1. an isolated pair of neutral Be and Se atoms, lowest electronic state found, head-on collision, by centre-of-mass energy: scalar-relativistic ωB97M-V (remark: not checked against measurements) r_min(E = 1000 eV) 0.3189 Å, r_min(E = 3000 eV) 0.1903 Å
2. zinc–gold neutral-atom pair in isolation, lowest electronic state found, head-on collision, by centre-of-mass energy: scalar-relativistic r2SCAN (remark: not checked against measurements) r_min(E = 1 eV) 1.894 Å, r_min(E = 3 eV) 1.793 Å, r_min(E = 10 eV) 1.610 Å, r_min(E = 30 eV) 1.396 Å, r_min(E = 100 eV) 1.137 Å, r_min(E = 300 eV) 0.898 Å
3. lithium–selenium neutral-atom pair in isolation, lowest electronic state found, head-on collision, by centre-of-mass energy: scalar-relativistic Hartree-Fock (remark: not checked against measurements) r_min(E = 1000 eV) 0.2795 Å, r_min(E = 3000 eV) 0.1656 Å
4. tellurium–tungsten neutral-atom pair in isolation, lowest electronic state found, head-on collision, by centre-of-mass energy: scalar-relativistic MP2 (remark: not checked against measurements; lacks spin-orbit coupling, which matters here; less sure, as one determinant describes the pair poorly) r_min(E = 1 eV) 1.947 Å, r_min(E = 3 eV) 1.878 Å
5. manganese–strontium neutral-atom pair in isolation, lowest electronic state found, head-on collision, by centre-of-mass energy: scalar-relativistic PBE0 (remark: not checked against measurements) r_min(E = 1 eV) 2.508 Å, r_min(E = 3 eV) 1.948 Å, r_min(E = 10 eV) 1.564 Å, r_min(E = 30 eV) 1.296 Å, r_min(E = 100 eV) 1.027 Å, r_min(E = 300 eV) 0.804 Å
6. an isolated pair of neutral Si and Au atoms, lowest electronic state found, head-on collision, by centre-of-mass energy: scalar-relativistic r2SCAN (remark: not checked against measurements) r_min(E = 1000 eV) 0.578 Å, r_min(E = 3000 eV) 0.4043 Å
7. an isolated pair of neutral F and Ga atoms, lowest electronic state found, head-on collision, by centre-of-mass energy: scalar-relativistic LDA (remark: not checked against measurements) r_min(E = 1 eV) 1.266 Å, r_min(E = 3 eV) 1.233 Å, r_min(E = 10 eV) 1.148 Å, r_min(E = 30 eV) 1.014 Å, r_min(E = 100 eV) 0.815 Å, r_min(E = 300 eV) 0.602 Å
8. an isolated pair of neutral Ne and Lu atoms, lowest electronic state found, head-on collision, by centre-of-mass energy: scalar-relativistic ωB97M-V (remark: not checked against measurements) r_min(E = 1 eV) 2.078 Å, r_min(E = 3 eV) 1.764 Å, r_min(E = 10 eV) 1.477 Å, r_min(E = 30 eV) 1.220 Å, r_min(E = 100 eV) 0.936 Å, r_min(E = 300 eV) 0.711 Å
9. iron–lutetium neutral-atom pair in isolation, lowest electronic state found, head-on collision, by centre-of-mass energy: scalar-relativistic MP2 (remark: not checked against measurements) r_min(E = 100 eV) 1.022 Å, r_min(E = 300 eV) 0.830 Å
10. iron–cobalt neutral-atom pair in isolation, lowest electronic state found, head-on collision, by centre-of-mass energy: scalar-relativistic Hartree-Fock (remark: not checked against measurements) r_min(E = 3 eV) 1.974 Å, r_min(E = 10 eV) 1.549 Å, r_min(E = 30 eV) 1.226 Å, r_min(E = 100 eV) 0.923 Å, r_min(E = 300 eV) 0.710 Å, r_min(E = 1000 eV) 0.518 Å
11. lithium–cadmium neutral-atom pair in isolation, lowest electronic state found, head-on collision, by centre-of-mass energy: scalar-relativistic PBE0 (remark: not checked against measurements) r_min(E = 1000 eV) 0.328 Å, r_min(E = 3000 eV) 0.1952 Å
12. fluorine–bromine neutral-atom pair in isolation, lowest electronic state found, head-on collision, by centre-of-mass energy: scalar-relativistic CCSD(T) (remark: not checked against measurements) r_min(E = 1000 eV) 0.4297 Å, r_min(E = 3000 eV) 0.2807 Å
13. chlorine–xenon neutral-atom pair in isolation, lowest electronic state found, head-on collision, by centre-of-mass energy: scalar-relativistic PBE0 (remark: not checked against measurements) r_min(E = 1000 eV) 0.594 Å, r_min(E = 3000 eV) 0.3994 Å
14. calcium–krypton neutral-atom pair in isolation, lowest electronic state found, head-on collision, by centre-of-mass energy: scalar-relativistic Hartree-Fock (remark: not checked against measurements) r_min(E = 1000 eV) 0.547 Å, r_min(E = 3000 eV) 0.3762 Å
15. chlorine–tungsten neutral-atom pair in isolation, lowest electronic state found, head-on collision, by centre-of-mass energy: scalar-relativistic CCSD(T) (remark: not checked against measurements) r_min(E = 300 eV) 0.825 Å, r_min(E = 1000 eV) 0.589 Å, r_min(E = 3000 eV) 0.4173 Å
16. hydrogen–strontium neutral-atom pair in isolation, lowest electronic state found, head-on collision, by centre-of-mass energy: scalar-relativistic ωB97M-V (remark: not checked against measurements) r_min(E = 1 eV) 1.453 Å, r_min(E = 3 eV) 1.309 Å, r_min(E = 10 eV) 1.047 Å, r_min(E = 30 eV) 0.773 Å, r_min(E = 100 eV) 0.516 Å, r_min(E = 300 eV) 0.3205 Å
17. an isolated pair of neutral Cu and Ru atoms, lowest electronic state found, head-on collision, by centre-of-mass energy: scalar-relativistic ωB97M-V (remark: not checked against measurements) r_min(E = 1 eV) 1.820 Å, r_min(E = 3 eV) 1.714 Å, r_min(E = 10 eV) 1.521 Å, r_min(E = 30 eV) 1.293 Å, r_min(E = 100 eV) 1.041 Å, r_min(E = 300 eV) 0.817 Å
18. an isolated pair of neutral Al and Rh atoms, lowest electronic state found, head-on collision, by centre-of-mass energy: scalar-relativistic ωB97M-V (remark: not checked against measurements) r_min(E = 1000 eV) 0.518 Å, r_min(E = 3000 eV) 0.348 Å
19. an isolated pair of neutral Hg and Tl atoms, lowest electronic state found, head-on collision, by centre-of-mass energy: scalar-relativistic PBE0 (remark: not checked against measurements) r_min(E = 300 eV) 1.070 Å, r_min(E = 1000 eV) 0.809 Å, r_min(E = 3000 eV) 0.605 Å
20. nitrogen–tellurium neutral-atom pair in isolation, lowest electronic state found, head-on collision, by centre-of-mass energy: scalar-relativistic LDA (remark: not checked against measurements) r_min(E = 1 eV) 1.448 Å, r_min(E = 3 eV) 1.403 Å, r_min(E = 10 eV) 1.298 Å, r_min(E = 30 eV) 1.139 Å, r_min(E = 100 eV) 0.902 Å, r_min(E = 300 eV) 0.668 Å
21. sulfur–potassium neutral-atom pair in isolation, lowest electronic state found, head-on collision, by centre-of-mass energy: scalar-relativistic MP2 (remark: not checked against measurements) r_min(E = 1 eV) 1.911 Å, r_min(E = 3 eV) 1.784 Å, r_min(E = 10 eV) 1.532 Å, r_min(E = 30 eV) 1.236 Å, r_min(E = 100 eV) 0.960 Å, r_min(E = 300 eV) 0.695 Å
22. boron–scandium neutral-atom pair in isolation, lowest electronic state found, head-on collision, by centre-of-mass energy: scalar-relativistic PBE0 (remark: not checked against measurements) r_min(E = 1 eV) 1.491 Å, r_min(E = 3 eV) 1.356 Å, r_min(E = 10 eV) 1.131 Å, r_min(E = 30 eV) 0.924 Å, r_min(E = 100 eV) 0.706 Å, r_min(E = 300 eV) 0.4939 Å
23. an isolated pair of neutral B and Mo atoms, lowest electronic state found, head-on collision, by centre-of-mass energy: scalar-relativistic MP2 (remark: not checked against measurements) r_min(E = 1000 eV) 0.3789 Å, r_min(E = 3000 eV) 0.2359 Å
24. helium–silicon neutral-atom pair in isolation, lowest electronic state found, head-on collision, by centre-of-mass energy: scalar-relativistic LDA (remark: not checked against measurements) r_min(E = 1000 eV) 0.1647 Å, r_min(E = 3000 eV) 0.0822 Å